Computed values

According to r2SCAN+rVV10, Dy3AsSe2 (No. 71) has a modulus of rigidity (G) of 51 GPa and a Young modulus of 129 GPa. At the r2SCAN+rVV10 level, magnesium cadmium zinc telluride (MgCdZn2Te4) (No. 82) shows a modulus of rigidity (G) of 18 GPa and a Young modulus of 48 GPa. According to r²SCAN, BaAu3Ga2 (Pnma) has a modulus of rigidity (G) of 22 GPa and a Young modulus of 61 GPa. At the r2SCAN+U level, Mg3CoV16O36 (I4) shows a modulus of rigidity (G) of 36 GPa and a Young modulus of 93 GPa. According to r2SCAN+rVV10, intermetallic In4PbBi3 (No. 140) has a modulus of rigidity (G) of 12 GPa and a Young modulus of 33 GPa. At the r2SCAN+rVV10 level, Pr2CrN3 (Immm) shows a modulus of rigidity (G) of 106 GPa and a Young modulus of 260 GPa. According to r²SCAN, intermetallic Sr3Pt2Zn (No. 62) has a modulus of rigidity (G) of 19 GPa and a Young modulus of 50 GPa. According to r2SCAN+U+rVV10, MnGe2I6 (P-31m) has a modulus of rigidity (G) of 10 GPa and a Young modulus of 26 GPa. According to r2SCAN+D4, ZrSe5 (Cmcm) has a modulus of rigidity (G) of 13 GPa and a Young modulus of 34 GPa. Experiment gives SiO2 (C2/c) a shear modulus of 61.6 GPa (coesite, 298 K, Voigt-Reuss-Hill average) and a Young's modulus of 157.06 GPa (coesite, 298 K, isotropic aggregate average from single-crystal elastic constants). At the r²SCAN level, coesite (SiO2) (No. 15) shows a modulus of rigidity (G) of 62 GPa and a Young modulus of 156 GPa. According to r2SCAN+U+rVV10, SrFe2(P2O7)2 (P-1) has a modulus of rigidity (G) of 47 GPa and a Young modulus of 118 GPa. At the r²SCAN level, vanadium iridium arsenide (V6IrAs) (No. 200) shows a modulus of rigidity (G) of 109 GPa and a Young modulus of 282 GPa. At the r²SCAN level, intermetallic Re7Fe3 (No. 4) shows a modulus of rigidity (G) of 93 GPa and a Young modulus of 254 GPa. At the r2SCAN+rVV10 level, L-SbOF shows a modulus of rigidity (G) of 22 GPa and a Young modulus of 54 GPa. At the r²SCAN level, titanium gallium carbide (Ti3GaC2) (No. 194) shows a modulus of rigidity (G) of 137 GPa and a Young modulus of 324 GPa. At the r2SCAN+U level, CeCrSbO6 (P-31c) shows a modulus of rigidity (G) of 69 GPa and a Young modulus of 183 GPa. According to r²SCAN, sodium calcium platinum germanide (NaCaPt2Ge) (No. 5) has a modulus of rigidity (G) of 37 GPa and a Young modulus of 94 GPa. At the r2SCAN+rVV10 level, AgCuGeTe3 (No. 11) shows a modulus of rigidity (G) of 20 GPa and a Young modulus of 52 GPa. According to r2SCAN+rVV10, intermetallic Mg5Hf3 (No. 187) has a modulus of rigidity (G) of 36 GPa and a Young modulus of 91 GPa. According to r²SCAN, intermetallic Pd8Bi (No. 139) has a modulus of rigidity (G) of 33 GPa and a Young modulus of 94 GPa. According to r2SCAN+rVV10, CuHg2BSe4 (No. 121) has a modulus of rigidity (G) of 20 GPa and a Young modulus of 54 GPa. According to r²SCAN, Li2ZnSiS4 (No. 33) has a modulus of rigidity (G) of 23 GPa and a Young modulus of 59 GPa. At the r²SCAN level, intermetallic Sc2PdAg (No. 123) shows a modulus of rigidity (G) of 34 GPa and a Young modulus of 92 GPa. According to r2SCAN+U, Gd3CuO6 (P-1) has a modulus of rigidity (G) of 58 GPa and a Young modulus of 153 GPa.